orthorhombic LiCa2CeSeS3 (Amm2, No. 38)
functional: r2SCAN meta-GGA
elastic shear modulus: 31 GPa
elastic modulus (E): 76 GPa

monoclinic Ba8Cu4(NO4)(AsO4)7 (Pm, No. 6)
functional: r²SCAN+U
maximum magnetic moment on an individual atom: 0.71 Bohr magnetons
μ0M: 0.00 T
energy of the lowest non-ferromagnetic order relative to the ferromagnetic state: -10 meV per magnetic atom

monoclinic Lu2Si2O7 (lutetium disilicate) (P2_1/c, No. 14), F atom occupying an O lattice site (FO)
functional: r²SCAN, against HSE06's band edges
defect donor level below the conduction band edge: 1.78 eV
acceptor CTL w.r.t. VBM: 4.91 eV
F defect level depth (deepest level): 1.78 eV

tetragonal Ag2CuNbTe4 (P-42m, No. 111)
functional: r2SCAN meta-GGA
elastic shear modulus: 14 GPa
elastic modulus (E): 35 GPa

delafossite copper scandium oxide (R-3m, No. 166)
functional: r2SCAN meta-GGA
mass density: 4.59 g/cc
decomposition energy (negative if stable): 12 meV atom⁻¹
cohesion energy: 5.99 eV atom⁻¹

tetragonal Co3Ni4 (I4/mmm, No. 139)
functional: r2SCAN meta-GGA
incompressibility: 222 GPa

monoclinic Cu5AuGa2Al4O12 (P2/m, No. 10)
functional: r2SCAN meta-GGA
E_f: -1.99 eV atom⁻¹

tetragonal CsAlTa4Te4 (P4/m, No. 83)
functional: r²SCAN+rVV10
E_f: -0.58 eV atom⁻¹

orthorhombic Mg2TeO5 (Cmcm, No. 63), (110) surface
functional: r2SCAN meta-GGA
surface energy: 0.84 J/m²

rhombohedral MgHfO3 (magnesium hafnate) (R-3, No. 148)
functional: HSE06 hybrid DFT
average volume per atom: 11.5 A^3/atom

orthorhombic CsAgZrTe2S (Pnma, No. 62), (100) surface
functional: r²SCAN+rVV10
VBM depth below vacuum: 1.67 eV

orthorhombic As2O5 (arsenic anhydride) (Pnma, No. 62)
functional: a fit to the RPA's screening (on r²SCAN's bands)
range-separation parameter μ: 1.40 Å⁻¹

Cu3Au-type Pt3Pb, (111) surface
functional: r2SCAN meta-GGA
remark: on (111), nearest to Pt
r2SCAN dissociative adsorption energy of H2S (adjacent fragments): -0.95 eV

Rb2In3Re5O20 (C2)
functional: r2SCAN meta-GGA
net spin moment: 0.00 μB/atom

Ti3TaNi12 (Im-3m)
functional: r2SCAN meta-GGA
mean formation energy of a set of vacancies: 1.17 eV

cubic Sc8Ag4Ga3Sn (Pm-3m, No. 221), (111) surface
functional: GGA-PBEsol
surface energy: 1.40 J/m²

RbCaAs (P4/nmm), (001) surface
functional: HSE06, as a correction to r²SCAN+rVV10
IP (HSE06): 2.73 eV
HSE06 electron affinity of the most stable surface: 0.40 eV

orthorhombic NaLiCaBr4 (Pnma, No. 62)
functional: HSE06 hybrid DFT
theoretical VBM–CBM gap: 5.81 eV

Ba2NiNbO6 (Fm-3m)
functional: r²SCAN+U
E_f: -2.69 eV atom⁻¹

monoclinic PdRuIr2Te8 (P2_1/m, No. 11), (301) surface
functional: r²SCAN+rVV10
E_vac − EF: 5.05 eV

orthorhombic Zr5CTe3 (Pmm2, No. 25)
functional: r2SCAN meta-GGA
average volume per atom: 21.8 A^3/atom

cubic PbGe53 (F-43m, No. 216), (110) surface
functional: r2SCAN meta-GGA
surface energy: 1.15 J/m²

tetragonal Pt2CuIn (P4/mmm, No. 123), (111) surface, sites: 2
functional: RPA, on RPBE's structures
CO adsorption energy E_ads calculated within the random-phase approximation (RPA): -1.16 eV

Sr2Pt (Pnma), (201) surface
functional: r2SCAN meta-GGA
E_vac − EF: 2.78 eV

rhombohedral Yb5Te4S (R-3m, No. 166)
functional: r²SCAN+rVV10
average volume per atom: 28.2 A^3/atom

CsBa6HfRu4O18 (P-3m1), face: (0 0 1)
functional: r²SCAN+rVV10
area fraction of {0001} facets in the Wulff shape: 55 %

neodymium dititanate pyrochlore, (331) surface
functional: r2SCAN meta-GGA
surface energy: 1.16 J/m²

rhombohedral Ba2MnTiO6 (R3m, No. 160)
functional: r2SCAN meta-GGA
net spin moment: 0.00 μB/atom

trigonal Cs2Ni2C6O15 (P-31c, No. 163)
functional: r²SCAN+U
mass density: 3.11 g/cc

orthorhombic InSn2Te2I (Cmcm, No. 63), (010) surface
functional: r²SCAN+rVV10
VBM depth below vacuum: 4.22 eV

trigonal RbNa2Al3Ti6N12 (P-3m1, No. 164)
functional: r²SCAN+rVV10
mass density: 4.47 g/cc
decomposition energy (negative if stable): 80 meV atom⁻¹
cohesion energy: 5.70 eV atom⁻¹

EuRhAsF (P4/nmm)
functional: r2SCAN meta-GGA
net spin moment: 0.00 μB/atom